Task: estimate the RPBE result for interstitial N at the coincidence interface of NiAl(110) with O-terminated α-quartz SiO2(0001) (one solute atom per 1.74 nm², matched at 15:8 surface cells, rotated by 30°, SiO2 strained by 2.9% and 0.8%) (remark: not checked against measurements; an idealized interface, with no sites tried inside the SiO2; the partner has distorted).
Answer: most negative segregation energy from an interstitial site in bulk NiAl (negative if segregation is favoured) -2.41 eV

Q: What does r2SCAN with semicore states give for a Zn atom (bonded to 4 O at 1.87 to 2.04 Å) in amorphous In-Ga-Zn-O (In:Ga:Zn = 3:1:2) (quenched, defect-free, sample ID 5) (remark: such values missed their lab check; a learned potential made the glass)?
A: The zinc-67 quadrupolar coupling C_Q is 24.6 MHz.

Q: What does PBEsol on rescaled r2SCAN geometries give for a free-standing (111) nanofilm (thickness 1.07 nm) of nickel monoaluminide (space group Pm-3m, No. 221) (13-atomic-layer slab, Al termination on both surfaces, ordered O overlayer adsorbed on the upper one at a coverage of 7.1 atoms/nm², 300 K, current ∥ [1-21]) (remark: not checked against measurements)?
A: The G<sub>ball</sub>/W is 6.86 G₀/nm, the specific ballistic conductance G<sub>b</sub>/A is 0.495 ×10¹⁵ S/m², the Sharvin conductance per unit area relative to the bulk value is 0.472, the σ/σ<sub>bulk</sub> (same constant τ) is 0.383 and the ballistic conductance ratio G/G<sub>clean</sub> (same crystallographic direction) is 0.725.

Task: estimate the transition-state theory on HSE06-D3(BJ)//r2SCAN+rVV10 result for the reaction O-H* + CoCp(CO)2 → O-Co(CO)2* + CpH (CoCp(CO)2 = dicarbonyl(cyclopentadienyl)cobalt) on methylated amorphous SiO<sub>2</sub> with 2.8 Si-CH<sub>3</sub>/nm² and 1.4 OH/nm² (model of SiOCH) (cell footprint 1.45 nm², gas pressure set to 10 Pa) (remark: not checked against measurements; a structure isn't fully relaxed; one patch of a glass that a learned potential made; the slab may have a lower form).
Answer: Arrhenius activation energy of the gaseous product's desorption step, 250 °C 0.59 eV and lg(k<sub>des</sub>/s⁻¹) for gaseous product desorption, T = 250 °C 11.6

Task: estimate the r2SCAN+rVV10 result for the reaction [C4H11O3Si]* + Ru(tmm)(CO)3 → [C4H11O3Si]Ru(tmm)(CO)2* + CO (Ru(tmm)(CO)3 = tricarbonyl(trimethylenemethane)ruthenium) at a full inhibitor layer of butyltrihydroxysilane (bound by Si(nBu)(OH)3 + NH2* → SiC4H11O3* + NH3; 3.4 per nm²) on a-Si<sub>3</sub>N<sub>4</sub> with an areal density of 4.3 per nm² for NH<sub>2</sub> and 4.3 per nm² for NH (surface cell area 1.16 nm²) (remark: not checked against measurements; its edge-sharing tetrahedra may be unusually reactive; one patch of a glass that a learned potential made; the slab has a lower form).
Answer: E<sub>TS</sub> relative to the separated reactants 1.55 eV, activation energy from the adsorbed state 2.09 eV, reaction energy from the separated reactants to the adsorbed products 1.24 eV and reaction energy including product desorption, relative to the separated reactants 1.35 eV

Task: estimate the r2SCAN-D4//rev-vdW-DF2 result for the sublimation 1/2 Cu2(C7H12N3)2(s) → CuC7H12N3(g) (C7H12N3 has SMILES C1CN=C2[N-]CCCN2C1) (molecular solid, P21/c, 2 f.u. per primitive cell) (remark: the same calculation in rev-vdW-DF2 missed its lab check on differences between like compounds).
Answer: ΔE<sub>sub</sub> (static, no vibrations) 324.9 kJ/mol and solid-to-gas enthalpy change at 298 K 318.5 kJ/mol

Task: estimate the CCSD(T)//ωB97X-D3(BJ) result for gaseous B(SH)3 (name: tris(sulfanyl)borane) (remark: not checked against measurements; the ion is at best metastable).
Answer: EA_ad -0.09 eV and negative-ion vertical detachment energy 0.94 eV

Task: estimate the r²SCAN result for N on Ga's site in wurtzite GaN (space group P63mc) (net spin 0 μB at charge +2 and 1 μB at charge +1, in a metastable form at charge +1).
Answer: mass-weighted atomic displacement between the relaxed +2 and +1 charge states 3.73 amu^½ Å and maximum atomic displacement between charge states +2 and +1 0.33 angstrom

Task: estimate the LAK + defect scattering theory result for a vacancy on the Cu sublattice in CuAl (space group C2/m, No. 12) (Wyckoff position 2a of Cu, monoclinic cell with β = 125°) (remark: not checked against measurements).
Answer: orientationally averaged specific residual resistivity (dilute limit) 3.66 μΩ cm per at.%

Q: What does r2SCAN+rVV10 on rev-vdW-DF2 geometries give for an ordered monolayer of the sulfonic acid C8H18O3S (R-SO3H → RSO3* + H*, R = octyl, H* on a surface anion) on bare monoclinic ZrO2(-111) (remark: this kind of calculation missed its lab check)?
A: The packing density with the lower energy per molecule (2.25 vs. 4.51) is 2.25 molecules/nm².

Q: What does PW6B95-D3(BJ)//ωB97X-D3(BJ) give for the gas-phase proton-transfer reaction In(CH<sub>3</sub>)<sub>3</sub> + HCl → In(CH<sub>3</sub>)<sub>2</sub>Cl + CH<sub>4</sub> (remark: the same calculation in ωB97M-V missed its lab check on activation energies)?
A: The ΔH‡ (298 K, singlet path, vs. separated reactants) is 7.4 kJ/mol.

Task: estimate the optB88-vdW//r2SCAN+rVV10 result for (cyclopentadienyl)tris(dimethylamido)hafnium adsorbed on amorphous HfO<sub>2</sub> with 6.7×10¹⁴ OH/cm² (surface cell area 1.19 nm²) (remark: not checked against measurements; includes a rearrangement of the surface; one patch of a glass that a learned potential made).
Answer: non-dissociative adsorption energy (negative if bound) -1.76 eV

Q: What does rev-vdW-DF2 give for AlHCp adsorbed on Al/Co-terminated CoAl(110)?
A: The max. C-C bond length (adsorbate) is 1.53 angstrom and the adsorbate Al–H bond length is 2.03 angstrom.

Task: estimate the HSE06 ΔSCF result for an O atom (bonded to 1 Si at 1.60 Å and 2 Hf at 2.09 to 2.23 Å; 0.1 Å into the amorphous HfO2 from the SiO2/HfO2 interface nearest the channel's lower face) in a stack of HfO<sub>2</sub>/SiO<sub>2</sub>/Si<sub>0.75</sub>Ge<sub>0.25</sub>(001) (channel strained to Si) (remark: atoms' shifts narrowly missed their lab check; one small model of the interface; the alloy is an ordered stand-in; includes this model's interface dipole).
Answer: O 1s binding energy minus its mean inside the amorphous SiO<sub>2</sub> on the top side of the channel -0.46 eV

Task: estimate the rev-vdW-DF2 result for a layer of adsorbed CH<sub>3</sub> on the Al-terminated γ-TiAl(110) slab (supercell area of 1.37 nm²) (remark: not checked against measurements; the surface itself rearranges; at best metastable in rev-vdW-DF2; may be far too high, as forms that rebuild the surface were set aside).
Answer: average adsorption energy per adsorbate at a coverage of 12.4 nm⁻² (negative if bound) -1.72 eV

Q: What does optB86b-vdW on r2SCAN geometries give for a Ga-for-Sc substitution in scandium trialuminide (space group Pm-3m, No. 221) (remark: not checked against measurements)?
A: The solution energy of Ga relative to bulk Ga and bulk Sc is 2.73 eV.

Q: What does r2SCAN ΔSCF give for an O atom (neighbours Ga at 1.82 Å (which has 4 O), Zn at 1.92 Å (4 O), In at 2.19 Å (6 O)) in amorphous In-Ga-Zn-O (In:Ga:Zn = 1:1:4) (quenched, defect-free, sample ID 2) (remark: not checked against measurements; a learned potential made the glass)?
A: The O 1s binding energy relative to the average for oxygen in the defect-free film is -0.03 eV.

Task: estimate the rev-vdW-DF2 result for dissociation of H from adsorbed BHOC(CF<sub>3</sub>)(CHC(CF<sub>3</sub>)(O)), leaving BOC(CF<sub>3</sub>)(CHC(CF<sub>3</sub>)(O))* with H* also adsorbed, at Rh(111).
Answer: B–H distance in the transition state, breaking bond 1.94 angstrom, ν<sub>imag</sub> of the transition state (magnitude, slab frozen) 210 cm⁻¹ and net Bader charge of the adsorbate at the transition state -0.49 e

Task: estimate the ωB97M-V without VV10//ωB97X-D3(BJ) result for gaseous GaCl(AsH3) (name: (arsine)chlorogallium) (remark: not checked against measurements).
Answer: α<sub>iso</sub> (static, electronic) 12.9 Å3

Q: What does transition-state theory on rev-vdW-DF2//r2SCAN+rVV10 give for the reaction Hf(NMe2)4 → Hf(NMe2)3* + NMe2* (Hf(NMe2)4 = tetrakis(dimethylamido)hafnium) at a full inhibitor layer of (dimethylamino)trimethylsilane (bound by SiMe3(NMe2) → SiC5H14N* + ½ H2; 2.0 per nm²) on clean Mo(110) surface (cell footprint 1.54 nm², gas pressure set to 10 Pa) (remark: not checked against measurements; the inhibitors move aside, over an unknown barrier; the product can fall back, so it assumes a further step that takes 1 s; with estimated vibrations)?
A: The log₁₀ of the net reaction rate per surface site (s⁻¹) at 150 °C, side reactions ignored is -26.6, the log₁₀ of the net reaction rate per surface site (s⁻¹) at 250 °C, side reactions ignored is -25.2 and the log₁₀ of the net reaction rate per surface site (s⁻¹) at 350 °C, side reactions ignored is -24.2.

Task: estimate the r²SCAN result for an In atom (bonded to 5 O; to 6 O without the defect; 3.15 Å from the defect) at interstitial H (charge +1; as a hydroxyl; nearest metals Ga at 2.4 Å, Zn at 2.5 Å, Ga at 3.1 Å, In at 3.2 Å and Zn at 3.7 Å) in amorphous In-Ga-Zn oxide (In:Ga:Zn = 3:2:1) (remark: not checked against measurements; a learned potential made the glass; without the cell's charged background, about 0.2 eV higher per unit of positive charge; with the core hole its sign may differ).
Answer: In 1s BE shift (initial state only) vs. mean In BE of the defect-free film -0.56 eV and defect-induced initial-state shift in the In 1s binding energy of the same atom 0.24 eV

Q: What does HSE06 on r2SCAN geometries give for an O atom (bonded to 2 In and 2 Zn; 3.84 Å from the defect) at interstitial H (charge -1; as a hydroxyl; nearest metals Ga at 2.5 Å, In at 2.6 Å, In at 2.7 Å, Ga at 2.8 Å and In at 3.1 Å) in amorphous In-Ga-Zn-O (In:Ga:Zn = 4:1:1) (remark: such values missed their lab check; a learned potential made the glass; metals trap two of the electrons, and in HSE06 such forms are almost never as stable as charge +1; includes a lasting rearrangement of the glass)?
A: The nuclear quadrupole coupling constant C_Q of ¹⁷O is 3.54 MHz.

Task: estimate the r²SCAN result for H interstitial in amorphous Ga-Zn-O (Ga:Zn = 1:5) (q = 0, H–Zn = 1.73 and 1.79 Å, nearest O at 2.27 Å from H) (remark: a learned potential made the glass).
Answer: Bader net charge on hydrogen -0.24 e

Q: What does RPBE//rev-vdW-DF2 give for the reaction 11 Al3Ti(s) + Ti(C6H6)2(g) → 12 TiC(s) + 33 Al(s) + 6 H2(g) (remark: this method missed its lab check, putting depositions too far uphill)?
A: The reaction energy without zero-point or thermal corrections is -1.07 eV, the reaction Gibbs energy at 200 °C with all gaseous species at partial pressures of 1 bar is -5.93 eV, the reaction Gibbs energy at 300 °C with all gaseous species at partial pressures of 1 bar is -6.61 eV and the reaction Gibbs energy at 400 °C with all gaseous species at partial pressures of 1 bar is -7.30 eV.

Q: What does r²SCAN give for a Ga atom (bonded to 4 O; 3.55 Å from the defect) at an O vacancy holding one H (charge -1; as H on metal; the missing O was bonded to 4 Ga; nearest metals Ga at 1.9 Å, Ga at 2.1 Å, Ga at 2.2 Å, Ga at 2.3 Å and Ga at 3.2 Å) in amorphous Ga2O3 (remark: such values missed their lab check; a learned potential made the glass; metals trap two of the electrons, and in HSE06 such forms are almost never as stable as charge +1)?
A: The ⁷¹Ga C_Q is -17.9 MHz and the electric field gradient asymmetry parameter is 0.64.

Q: What does ωB97M-V/SMD//B3LYP-D4 give for the aqueous cleavage of the Si-O bond of Si(OSiH3)2(CH3)-OSiH3 (a cluster model of a low-k organosilicate) by water (helped by NH3) (3 further explicit waters, etchant at 1 mol/L, associative path) (remark: this method missed its lab check)?
A: The ΔG‡ at 25 °C (maximum rise in G from the reactants or any prior minimum) is 75.0 kJ/mol, the log₁₀(k<sub>TST</sub>/s⁻¹) per bond (25 °C, [etchant] = 1 M) is -0.3 and the log10 k<sub>Eyring</sub> (second order, per bond, k in L mol⁻¹ s⁻¹, dilute limit, 25 °C) is -0.3.

Q: What does ωB97M-V/C-PCM//B3LYP-D4 give for the aqueous cleavage of the In-N bond of In(OH)2(H2O)-NHIn(OH)2(H2O) (a cluster model of InN) by water (3 further explicit waters, in pure water, hydrolysis) (remark: this method missed its lab check; includes the metal's uptake of water; the metal may hold too few waters; forms with a further bridge, which can be much lower, were left out)?
A: The Gibbs free energy of the reactant complex relative to the separated reactants at 25 °C is -49.5 kJ/mol, the G(TS) − ΣG(isolated reactants) for In–N bond cleavage at 25 °C is 15.2 kJ/mol and the Gibbs free energy of the product complex relative to the separated reactants at 25 °C is -35.2 kJ/mol.

Task: estimate the LAK on r2SCAN geometries result for an O atom (neighbours Ga at 1.87 Å (which has 3 O), Ga at 1.91 Å (4 O), In at 2.29 Å (6 O), In at 2.46 Å (6 O); 2.96 Å from the defect) at an O vacancy (charge +1; the missing O was bonded to 2 Ga and 2 Zn; nearest metals Zn at 1.8 Å, Ga at 2.1 Å, Ga at 2.4 Å, Zn at 2.6 Å and Ga at 3.1 Å) in amorphous InGaZnO4 of low density (5.53 g/cm³) (remark: not checked against measurements; a learned potential made the glass; this form is never the stable one in HSE06).
Answer: ¹⁷O Fermi contact term -29.6 MHz, principal ¹⁷O HFCC (smallest in magnitude) -20.3 MHz, ¹⁷O hyperfine principal value (intermediate in magnitude) -20.6 MHz and oxygen-17 principal hyperfine parameter A of largest magnitude -47.9 MHz

Q: What does TASK on r2SCAN geometries give for Ge-substituted InP (F-43m, 3.7% Ge occupancy on the In site, 7.3×10²⁰ cm⁻³) (periodically repeated neutral impurity, at the pure host's r2SCAN+rVV10 lattice constants, SOC not included) (remark: not checked against measurements; its carriers are neither clearly free nor bound)?
A: The valence-band shift ΔE<sub>v</sub> relative to the undoped crystal, aligned at the host cores is -0.033 eV, the VBM spectral weight is 99 % and the Ge contribution to the valence band maximum is 0.3 %.

Q: What does HSE06 ΔSCF give for an Al atom (bonded to 1 F at 1.69 Å, 2 O at 1.74 to 1.81 Å and 1 N at 1.82 Å; bonded to the added F; 0.7 Å into the amorphous Al2O3 from the interface at the N face (000-1) of Al0.25Ga0.75N) at an O vacancy with added 2 F (charge 0; 1.2 Å into the amorphous Al2O3 from the interface at the N face (000-1) of Al0.25Ga0.75N) in a stack of Al<sub>2</sub>O<sub>3</sub>/Al<sub>0.25</sub>Ga<sub>0.75</sub>N(0001) (remark: atoms' shifts narrowly missed their lab check; one small model of the interface; the glass has partly ordered; the frozen core made Al's shifts 12% off in test molecules; includes this model's interface dipole)?
A: The E<sub>B</sub>(Al 2p) − ⟨E<sub>B</sub>⟩(Al 2p inside defect-free Al<sub>0.25</sub>Ga<sub>0.75</sub>N) is 1.42 eV.

Task: estimate the r2SCAN (VASP) result for Pb on Ge's site at the intrinsic stacking fault on (111) in Ge (space group Fd-3m) (charge 0).
Answer: Bader charge of Pb at the site nearest the fault plane 0.1 e, distance from Pb on the site closest to the fault plane to its nearest Ge neighbor 2.648 angstrom, off-center displacement of Pb at the site closest to the fault plane 0.02 angstrom, Bader charge on Pb in the bulk-like region far from the fault 0.1 e, d<sub>min</sub>(Pb–Ge) far from the fault 2.640 angstrom and off-site shift Δr(Pb) at a site remote from the fault 0.00 angstrom

Q: What does CCSD(T)//PBE0-D3(BJ) give for the gas-phase reaction TiCl3(NMe2) → TiHCl3 + MeN=CH2 (remark: not checked against measurements)?
A: The reaction enthalpy ΔH<sub>r</sub> at T = 298 K is 240.8 kJ/mol.